DFT results

## monoclinic FeCo2S4 [C2/m], same cell size and shape as FeCo2Se4
DFT (PBE) results
mean distance to the nearest neighbour: 2.336 Å
mean distance from the S site to its first shell of neighbours: 2.409 Å

## Hf2TeSeS2, sheet, +1% biaxial strain in its plane
r2SCAN meta-GGA results
mean distance to the nearest neighbour: 2.620 Å
height between the outermost atoms: 3.730 Å
shortest distance from Se to its first shell of neighbours: 2.662 Å
longest distance from Se to its first shell of neighbours: 2.691 Å

## YN [Fm-3m], on the lattice of LaN
DFT (PBE) results
mean distance to the nearest neighbour: 2.655 Å
mean distance from the Y site to its 6 nearest neighbours: 2.655 Å

## 2H-GaS, same cell size and shape as GaSe
PBE+D3(BJ) results
mean distance to the nearest neighbour: 2.409 Å
mean distance from the S site to its 3 nearest neighbours: 2.409 Å

## Al5P2As3 [Cm], on the lattice of Ga5P2As3
DFT (PBEsol) results
mean distance to the nearest neighbour: 2.394 Å
mean distance from the Al site to its 4 nearest neighbours: 2.412 Å

## tetragonal BaSrSbCl [P4/mmm], same cell size and shape as BaSrAsCl
DFT (PBEsol) results
mean distance to the nearest neighbour: 3.154 Å
mean distance from the Sb site to its 6 nearest neighbours: 3.159 Å

## GaAlPBi [Pmm2], on the lattice of GaAlAsBi
DFT (PBE) results
mean distance to the nearest neighbour: 2.578 Å
mean distance from the P site to its 4 nearest neighbours: 2.524 Å

## rhombohedral Pb3Sn2S2Se3 [R-3m], +3% equibiaxial strain in (10-10), other strain components zero
DFT (PBE) results
mean distance to the nearest neighbour: 3.028 Å
shortest distance from Sn to its first shell of neighbours: 2.926 Å
longest distance from Sn to its first shell of neighbours: 3.111 Å